Computed values

pristine monoclinic HfO$_{2}$(001), surface Hf atom (bonded to 6 O; 0.9 Å below the adsorbate-free surface's top heavy atom) beside reacted SiMe3(NHSiMe3) (split into C3H10NSi (on Hf) and C3H9Si (on O)), surface coverage 0.95 nm⁻² | PBEsol ΔSCF on r2SCAN+rVV10 geometries (remark: its lab check passed, but had no case like this; the surface is metastable, as it has a lower form; other products may be lower; less sure for a transition metal in a compound) | ΔBE(Hf 4f7/2) vs. the substrate peak: -0.14 eV